Simulation summary

the reaction Zr(C2H5)Br3* → ZrBr3* + C2H5* on Al-terminated D023-ZrAl3(110) by r²SCAN+rVV10//rev-vdW-DF2 (remark: the same calculation in rev-vdW-DF2 missed its lab check) -> activation barrier from the adsorbed reactant 0.61 eV
CH₃OH* dissociation to CH₂OH* and H* on the Ir(211) surface at a Cp precoverage of 1.6 nm⁻², 1.82 nm² cell by RPBE//rev-vdW-DF2 -> activation barrier from the adsorbed reactant 0.53 eV, reverse activation barrier from the separately adsorbed products 1.16 eV, energy of the transition state relative to the gas-phase reactant 0.46 eV
reaction CH3C(CH2)CH2* → tmm* + H* on Al/Cu-terminated η2-CuAl(001) (axes b < c < a), tmm: trimethylenemethane by RPBE//rev-vdW-DF2 (remark: the barrier may be too low, as DFT didn't follow the whole path) -> activation barrier from the adsorbed reactant 1.00 eV
elementary step HCOOH* → HCOO* + H* on N(CH₃)₂-covered Mo(321) with 3.6 preadsorbed N(CH₃)₂ per nm², 1.11 nm² cell by r²SCAN+rVV10//rev-vdW-DF2 (remark: the same calculation in rev-vdW-DF2 missed its lab check on clean surfaces' barriers) -> activation barrier from the adsorbed reactant 0.49 eV, reverse activation barrier from the separately adsorbed products 2.09 eV, energy of the transition state less that on the clean surface, both relative to the gas 0.13 eV
formation of RhCl(CO)* and CO* from RhCl(CO)₂* on the (211) facet of Rh already carrying 7.5 CO* per nm², 1.07 nm² cell by RPBE//rev-vdW-DF2 (remark: the saddle has no imaginary mode on a rigid slab; the saddle is mainly another motion than the bond's breaking) -> activation barrier from the adsorbed reactant 0.17 eV, energy of the transition state less that on the clean surface, both relative to the gas 1.95 eV
reaction Al(CH3CH(CH2)CH3)(iPr-amd)* → Al(CH3CH(CH2)CH3)* + iPr-amd* on Al-terminated Ni2Al3(10-11), iPr-amd: N,N'-diisopropylacetamidinate by r²SCAN+rVV10//rev-vdW-DF2 (remark: the same calculation in rev-vdW-DF2 missed its lab check) -> activation barrier from the adsorbed reactant 1.29 eV
reaction Co(CO)₃(NO)* → Co(CO)₂(NO)* + CO* on Co/Si-terminated CoSi(100) precovered with 5.1 CH₃ per nm², 1.17 nm² cell by rev-vdW-DF2 (remark: this method missed its lab check on clean surfaces' barriers; the surface itself rearranges; the layer rearranges into a higher form than its reference, and a lower one may exist; an adsorbed state may be short-lived; the barrier may be too high, as the path starts above the reactants' lowest state) -> activation barrier from the adsorbed reactant 0.84 eV
decomposition of chemisorbed or physisorbed Hf(NH₂)F₃ to surface-bound Hf(NH)F₃ and H on Hf/N-terminated HfN(100) by r²SCAN+rVV10//rev-vdW-DF2 (remark: the same calculation in rev-vdW-DF2 missed its lab check; the barrier may be too low, as DFT didn't follow the whole path) -> activation barrier from the adsorbed reactant 0.93 eV